Calculated properties

ωB97M-V//ωB97X-D3(BJ) run on gaseous Ru(CO)3(tBu-dad), name: tricarbonyl(1,4-di-tert-butyl-1,4-diazabutadiene)ruthenium finished: C 2p share of the orbital emptied by vertical ionization = 34 %, Ru 4d share of the orbital emptied by vertical ionization = 28 %, N 2p share of the orbital emptied by vertical ionization = 17 %, C 2s share of the orbital emptied by vertical ionization = 8 %, O 2p share of the orbital emptied by vertical ionization = 6 %, share of the orbital emptied by vertical ionization that lies outside the free atoms' occupied shells = 6 %